Computed values

GeSi$_{2}$ (space group Imm2) was studied in GFN1-xTB (tight binding), where its V/N equals 22.7 Å³/atom.